WC run on Sc2S [P4/nmm], +1.5% biaxial strain in the (100) plane finished: N(E) within ~0.2 eV of EF = 0.849 states/eV per atom
mBEEF run on Al2In [#59] finished: N(E) within ~0.2 eV of EF = 0.441 states/eV per atom